According to r2SCAN+rVV10, polar orthorhombic (Pca21) HfO2 with Sc on 12.5% of the cation sites and compensating vacancies on 3.12% of the O sites (coherent with the (001) plane of the polar phase at -2% biaxial strain, in its own most stable orientation, one SQS supercell (Hf28Sc4O62)) has an average Bader charge per Sc atom of 2.12 e, an average Bader charge per Hf atom of 2.72 e and an average Bader charge per O atom of -1.36 e.